{"formula": "substitutional Br on the Se site in freestanding 2H-WSe2 monolayer", "xc": "rev-vdW-DF2", "remark": "a lower bound, as the guest's own compounds aren't counted; not checked against measurements", "W-rich formation energy for charge state q = 0, with bromine supplied from solid Br [eV]": 1.06, "Se-rich formation energy for charge state q = 0, with bromine supplied from solid Br [eV]": 1.80}
{"formula": "I on S's site in free-standing monolayer 2H-WS2", "xc": "r²SCAN+rVV10", "remark": "a lower bound, as the guest's own compounds aren't counted; not checked against measurements", "W-rich formation energy for charge state q = 0, with iodine supplied from solid I [eV]": 1.63, "S-rich formation energy for charge state q = 0, with iodine supplied from solid I [eV]": 2.90}
{"formula": "substitutional La on the Mo site in freestanding 2H-MoS2 monolayer", "xc": "HSE", "remark": "a lower bound, as the guest's own compounds aren't counted; not checked against measurements", "formation energy when neutral (Mo-rich, with La from double-hcp La) [eV]": 2.87, "formation energy when neutral (S-rich, with La from double-hcp La) [eV]": -0.06}